DFT results

compound; case; theory; result
Ba-substituted Pbca ZrO2 (antipolar orthorhombic), Ba/(all cations) = 3.12%, compensating O vacancy site fraction = 1.56%; in-plane cell vectors of the polar phase's (001) plane scaled by 0% biaxial strain, own orientation of lowest energy, one special quasi-random Zr31BaO63 cell; r²SCAN+rVV10; "effective coordination number of Ba 7.2; mean bond length of Ba 2.621 Å; effective coordination number of Zr 6.7; mean bond length of Zr 2.148 Å; effective coordination number of O 3.3; mean bond length of O 2.147 Å"
Hf0.5Zr0.5O2:Ba (Pca2₁, 3.12% cation-site substitution, 1.56% of O sites vacant for charge balance); (111) film, biaxial strain ε = -1%, one quasi-random cation arrangement in a Zr16Hf15BaO63 cell; r²SCAN+rVV10; "effective coordination number of Ba 7.0; mean bond length of Ba 2.588 Å; effective coordination number of Hf 6.7; mean bond length of Hf 2.122 Å; effective coordination number of Zr 6.6; mean bond length of Zr 2.137 Å"